Calculated properties

We ran r²SCAN on HSE06 geometries on Mo on Si's site in diamond cubic Si [Fd-3m] (charge -1, spin 1/2, about D2d symmetry, nucleus: Si with 4 Si at 2.35 to 2.36 Å, 3.87 Å from the atom with the most spin, mean of 8 alike) (remark: the isotropic part lacks core polarization) and found that its A_iso(²⁹Si) is 3.41 MHz and its ²⁹Si dipolar hyperfine coupling T (A∥ = a_iso + 2T) is -1.16 MHz.
We ran ωB97M-V without VV10//ωB97X-D3(BJ) on gaseous CuCl (name: copper monochloride) (remark: not checked against measurements) and found that its static isotropic electronic polarizability α_iso is 5.59 Å3.
When the reaction MoO2Cl2 → MoO2Cl* + Cl* at a full inhibitor layer of trimethoxy(phenyl)silane (bound by SiPh(OMe)3 → SiC9H13O3* + ½ H2; 1.3 per nm²) on clean Mo(110) surface (supercell area 1.54 nm², p_gas = 10 Pa) is calculated with transition-state theory on r²SCAN+rVV10 (remark: not checked against measurements; an unconfirmed saddle; the product can fall back, so it assumes a further step that takes 1 s; with estimated vibrations), the log10 of the net turnover frequency in s⁻¹ at 250 °C, neglecting competing reactions is 3.8, the log10 of the net turnover frequency in s⁻¹ at 400 °C, neglecting competing reactions is 3.1 and the log10 of the net turnover frequency in s⁻¹ at 550 °C, neglecting competing reactions is 2.6.
When an O atom (bonded to 2 In and 2 Zn; 3.14 Å from the defect) at an O vacancy (charge 0; the missing O was bonded to 2 In and 1 Zn; nearest metals In at 1.8 Å, In at 1.9 Å, Zn at 2.0 Å, Ga at 3.0 Å and Zn at 3.4 Å) in amorphous InGaZnO₄ cooled from the melt at 3 K/ps is calculated with LAK on r²SCAN geometries (remark: such values missed their lab check; a learned potential made the glass), the ¹⁷O quadrupolar coupling constant C_Q is 2.04 MHz.
When the *AlH(N(CH₃)₃) → *Al(N(CH₃)₃) + *H step on nickel (111) is calculated with optB88-vdW//rev-vdW-DF2 (remark: this method puts whole depositions too far uphill), the ΔE_rxn (species adsorbed separately) is -0.25 eV.
We ran PBEsol on HSE06 geometries on C on Al's site in α-Al2O3 [R-3c] (charge +2, spin 1/2, about C1 symmetry, nucleus: Al with 6 O at 1.86 to 2.02 Å, 2.02 Å from the atom with the most spin) and found that its ²⁷Al quadrupolar coupling constant is 3.09 MHz and its integrated spin magnetization in the atom's Voronoi volume is -0.004 electrons.
We ran harmonic transition-state theory on optB88-vdW//rev-vdW-DF2 on the elementary step CH₃CH(CH₃)OH* → CH₃CH(CH₂)OH* + H* on EtCp-covered Ru(0001) (1.9 EtCp nm⁻²) (surface cell area 1.59 nm²) (remark: the same calculation in rev-vdW-DF2 missed its lab check on clean surfaces' barriers; may be too fast, as any rise to the separated fragments isn't counted) and found that its log10(k1/s⁻¹), forward step, T = 200 °C is 2.3, its log10(k1/s⁻¹), forward step, T = 300 °C is 4.0 and its log10(k1/s⁻¹), forward step, T = 400 °C is 5.2.
When O_i defect in amorphous In-Zn oxide, cation ratio In:Zn = 2:1 (at a site where it rests at charge 0 as a peroxide ion, with O bonded to In at 2.26 Å, In at 2.31 Å, In at 2.34 Å, and O bonded to In at 2.22 Å, In at 2.33 Å, Zn at 2.47 Å) is calculated with HSE06 (relaxed in HSE06) (remark: a learned potential made the glass; not checked against measurements, and a related check on crystals missed; one site in one model), the effective correlation energy U is -0.77 eV.
When W_Ga with added H near the a-Al₂O₃/a-InGa₃Zn₂O₈ interface (in the amorphous InGa₃Zn₂O₈, 6.3 Å away from interface 1) is calculated with TASK (remark: one site in one model; shallow levels aren't counted; includes a wider rearrangement of the stack), the stable charge state at the VBM of amorphous InGa₃Zn₂O₈ is 4 e and the stable charge q with the Fermi energy at the amorphous InGa₃Zn₂O₈ conduction-band edge is 3 e.
We ran RPBE//r²SCAN+rVV10 on the reaction Sn* + 4 F* + 4 HCl(g) → Sn vacancy + SnCl4(g) + 4 HF(g) at a top Sn atom (originally bonded to 5 O and 1 F) on fluorinated (110) face of rutile-phase SnO₂ carrying 9.3 fluorine atoms per square nanometer (1.29 nm² surface cell) (remark: r2SCAN+rVV10 missed its lab check on which materials etch; sensitive to the slab's thickness; the last uptake includes an O atom's return to its site) and found that its overall reaction energy per removed atom is 1.31 eV.
We ran RPBE on r²SCAN geometries on Fe on Sc's site in Al3Sc [Pm-3m] (rich limits set by the pure elements or spontaneous vacancies, ignoring other compounds) (remark: not checked against measurements) and found that its Fe impurity formation energy in the Al-rich limit, referenced to bulk Fe is 0.42 eV and its Fe impurity formation energy in the Sc-rich limit, referenced to bulk Fe is 2.16 eV.
We ran r²SCAN+rVV10 on RuCp2 adsorbed on bare cubic TaN(100), distorted (coverage 0.65 × 10¹⁴ cm⁻², molecular state) (remark: the thin slab distorts; the surface is metastable, as it has a lower form) and found that its slab deformation energy is 0.04 eV, its energy cost of distorting the adsorbate from its free geometry to its adsorbed geometry is 0.01 eV, its interaction term of the adsorption energy, with adsorbate and surface in their deformed geometries is -0.94 eV and its nonlocal dispersion component of E_ads is -0.55 eV.
We ran LAK on r²SCAN geometries on an In atom (with a share of the trapped electrons; neighbours O at 2.08, 2.12, 2.27 and 2.29 Å; nearest metal In at 3.04 Å; 1.71 Å from the defect) at an O vacancy (charge 0; the missing O was bonded to 3 In; nearest metals In at 1.7 Å, In at 2.0 Å, In at 2.1 Å, In at 3.7 Å and In at 3.7 Å) in a-In-Ga-O (cation ratio In:Ga = 3:1) (remark: such values missed their lab check, which had only other elements; a learned potential made the glass; the structure isn't a minimum in HSE06; it may ionize in a larger cell) and found that its C_Q(¹¹⁵In) is 295 MHz and its EFG asymmetry parameter η is 0.64.
We ran transition-state theory on PBE0-D3(BJ) on r²SCAN+rVV10 geometries on one CO2 molecule in organosilicate glass (SiCOH) with CH3/Si = 1/3 (Si₃₀C₁₀O₅₅H₃₀ model) (remark: not checked against measurements; the glass is a bond-switching model; may hold only below about 10^5 Pa; uncertain by an order of magnitude or more; a real film may be far more permeable; in some cells one of the path's saddles is unconfirmed, so the barrier may be too low) and found that its log10 permeability in mol/(m s Pa) at 25 °C (dilute-gas limit, median of 5 cells) is -21.4.
When the loss of one H atom from adsorbed CH₂CCHC to the Co(0001) surface, leaving CHCCHC* and H* is calculated with harmonic transition-state theory on rev-vdW-DF2 (remark: this method missed its lab check on barriers), the log10(k1/s⁻¹), forward step, T = 200 °C is 10.1, the log10(k1/s⁻¹), forward step, T = 300 °C is 10.7, the log10(k1/s⁻¹), forward step, T = 400 °C is 11.0 and the log10 of the site-normalized backward rate constant in s⁻¹ at unit coverages, 300 °C is 5.8.
We ran HSE06 on r²SCAN+rVV10 geometries on rs-GaN with 8.33 cation% Zn and 8.33 cation% Zr (fully relaxed, single Ga₄₀Zn₄Zr₄N₄₈ SQS) (remark: the same calculation in r2SCAN+rVV10 missed its lab check) and found that its ΔE relative to wurtzite is 749.3 meV per formula unit.